Computed values

Task: estimate the r2SCAN+U result for brunogeierite (iron orthogermanate).
Answer: mean linear CTE at 300 K (r2SCAN+U, full QHA) 6.7 ppm/K and fraction of the positive contribution to thermal expansion canceled by modes with negative Grüneisen parameters at 300 K (r2SCAN+U) 1 %

Q: What does r2SCAN+U give for CoAs2O4 (space group P42/mbc)?
A: The mean linear CTE at 300 K (r2SCAN+U, full QHA) is 10.4 ppm/K and the fraction of the positive contribution to thermal expansion canceled by modes with negative Grüneisen parameters at 300 K (r2SCAN+U) is 1 %.

Task: estimate the r2SCAN+U result for monoclinic Ca3 Mn8 O16 Sr1 (space group Pm).
Answer: mean linear CTE at 300 K (r2SCAN+U, full QHA) 11.9 ppm/K and fraction of the positive contribution to thermal expansion canceled by modes with negative Grüneisen parameters at 300 K (r2SCAN+U) 0.00 %